Simulation summary

Ru(0001), with a full layer of H in fcc hollows, surface Ru atom (bonded to 2 H and 9 Ru, and to O of the adsorbate; level with the adsorbate-free surface's top heavy atom; one of 3 alike) beside reacted HCHO (turned into CH3O (with H from the slab, on Ru)), coverage 0.99 per nm² by r2SCAN+rVV10 (remark: other products may be lower) -> ruthenium–hydrogen bond length 1.88 angstrom, shortest Ru–Ru bond length 2.63 angstrom, maximum bond distance r_max(Ru–Ru) 2.74 angstrom, ruthenium–oxygen bond distance to the adsorbate 2.13 angstrom